Computed values

When the reaction Ru(chd)(CO)3* → Ru(chd)(CO)2* + CO* on Ru(10-15) precovered with 5.9 CO per nm² (1.69 nm² cell, chd: 1,3-cyclohexadiene) is calculated with harmonic transition-state theory on rev-vdW-DF2 (remark: this method missed its lab check on clean surfaces' barriers; any barrier to entering the layer is left out; may be too fast, as any rise to the separated fragments isn't counted), the log10 of the reaction probability per collision from the gas (300 °C, if the layer doesn't block it) is 0.0.